DFT results

## MgMn5O8 (I-4m2)
r²SCAN+U results
frequency of the highest phonon mode: 697 cm^-1
highest LO phonon frequency at Γ: 697 cm^-1
mean vibrational frequency: 369 cm^-1
Debye temperature from the first moment of the phonon density of states: 708 K
largest phonon DOS gap: 0 cm^-1
energy of zero-point lattice vibrations: 68.7 meV per atom

## rhombohedral LaMoN3 (R3c)
DFT-r2SCAN results
largest ωLO among the polar modes: 824 cm^-1

## hexagonal N3YZn3 (P63/mmc), p-type carriers
HSE06 with spin–orbit coupling results
Seebeck coefficient at 900 K and a carrier concentration of 1e+18 cm⁻³: 684 uV/K
Seebeck coefficient at 900 K and a carrier concentration of 1e+19 cm⁻³: 486 uV/K
Seebeck coefficient at 900 K and a carrier concentration of 1e+20 cm⁻³: 289 uV/K
Seebeck coefficient at 900 K and a carrier concentration of 1e+21 cm⁻³: 102 uV/K

## hexagonal IrNiTi (P63/mmc)
PBEsol with spin–orbit coupling results
energy of the highest-frequency phonon mode: 40 meV

## TeSe2 (P1)
r²SCAN+rVV10 and r²SCAN results
maximum longitudinal piezoelectric coefficient e33*: 1.00 C/m²
effective d33 along the optimum direction: 83.8 pC/N
max. piezo charge constant d (shear mode): 173 pC/N
hydrostatic charge coefficient dh (absolute value): 12.9 pC/N
highest longitudinal piezoelectric coefficient g: 313 mV m/N
largest electromechanical coupling k_t²: 16.9 %

## cubic Ir4Sn4Sr3 (I-43m)
PBEsol with spin–orbit coupling results
critical temperature Tc (Coulomb pseudopotential μ* = 0.10): 3.4 K
critical temperature Tc (Coulomb pseudopotential μ* = 0.16): 1.6 K

## orthorhombic Ag2GeS3 (Cmc21)
r²SCAN with spin–orbit coupling results
remark: The undoped crystal's own electrons and holes change the coefficient by 10 μV/K or more up to 10¹⁸ per cm³ at 900 K, and the second set's often at heavier doping and lower temperature too. Those values hang on the gap, and on giving electrons and holes the same relaxation time. r2SCAN usually makes a gap too narrow. HSE06 gives these bands a gap of 1.62 eV
intrinsic carrier density at 600 K: 4.5e+15 per cm³
intrinsic carrier density at 900 K: 1.9e+17 per cm³

## cubic O4SiV2 (Fd-3m)
r²SCAN+U and HSE06 results
high-frequency dielectric constant: 4.35
ionic contribution to the dielectric constant: 3.47
n: 2.09
optical anisotropy Δn: 0.000
sub-bandgap reflectance: 0.124
electronic polarizability αe: 8.81 Å³ per formula unit

## Heusler AlMnRh2
DFT-PBEsol results
ρ(300 K): 21 uOhm cm

## Zn4Te3Se (P-43m), holes
r²SCAN with spin–orbit coupling results
Seebeck coefficient at 600 K and a carrier concentration of 1e+18 cm⁻³: 559 uV/K
Seebeck coefficient at 600 K and a carrier concentration of 1e+19 cm⁻³: 362 uV/K
Seebeck coefficient at 600 K and a carrier concentration of 1e+20 cm⁻³: 179 uV/K
Seebeck coefficient at 600 K and a carrier concentration of 1e+21 cm⁻³: 65 uV/K

## α-copper gallium oxide, absolute temperature 600 K
DFT-r2SCAN results
median mean free path of heat-carrying phonons: 30 nm
v_median of heat-carrying phonons: 3.5 km/s
median lifetime of heat-carrying phonons: 6.9 ps

## monoclinic CaAl2O4 (monocalcium aluminate) (P21/c), 2p core orbital of aluminum, reference: aluminium, in space group 225
DFT-r2SCAN results
core-level binding energy referenced to the VBM: 71.06 eV
XPS binding energy shift: -1.64 eV
initial-state shift: -4.30 eV
screening correction to the initial-state core-level shift: 2.66 eV

## hexagonal CmCl3 (P63/m), absolute temperature 600 K
DFT-r2SCAN results
single-grain lattice thermal conductivity κl (a axis, 100 nm grain): 0.77 W/mK
phonon thermal conductivity in the b direction inside one 100 nm grain: 0.77 W/mK
intragrain lattice thermal conductivity along c for a grain size of 100 nm: 1.2 W/mK

## orthorhombic CaCrMg2N4 (Pmn21), absolute temperature 300 K
DFT-r2SCAN results
third-order anharmonic force in classically sampled thermal configurations as a percent of the harmonic force: 15
Γ_4ph as a percentage of Γ_total for heat-carrying phonons: 4
percentage of lattice thermal conductivity from wave-like tunnelling: 3

## Ca3SeF3 (R-3)
DFT-r2SCAN results
wavenumber of the most intense infrared band: 223 cm^-1
absolute infrared intensity of the most intense band: 902 km/mol
combined IR intensity of all vibrational modes: 2387 km/mol
largest ωLO among the polar modes: 407 cm^-1

## triclinic O3TaZn (P-1), p-type carriers
HSE06 with spin–orbit coupling results
Seebeck coefficient at 300 K and a carrier concentration of 1e+18 cm⁻³: 602 uV/K
Seebeck coefficient at 300 K and a carrier concentration of 1e+19 cm⁻³: 404 uV/K
Seebeck coefficient at 300 K and a carrier concentration of 1e+20 cm⁻³: 210 uV/K
Seebeck coefficient at 300 K and a carrier concentration of 1e+21 cm⁻³: 69 uV/K